Simulation summary

With DFT-r2SCAN, we obtain for H_i migration in niobium disilicide (NbSi2) (#180) (highest TS for [001] diffusion, H coordination: 2 Si + 1 Nb) a minimum H-Si distance of 1.64 Å, a minimum H-Nb distance of 1.82 Å, a separation of the hydrogen atom from the closest ideal H-neighboring silicon lattice site of 1.31 Å and a jump length of H of 1.16 Å.